Fe2LiN3Sr2 (space group C2/c)
functional: DFT (r2SCAN)
site magnetic moment (max.): 2.44 Bohr magnetons
magnetisation μ_0M: 0.00 T
energy by which FM order is favored over the best competing order: -423 meV per magnetic atom

Cl4NaNbO (space group P1)
functional: rev-vdW-DF2
ΔE_f: -1.87 eV/atom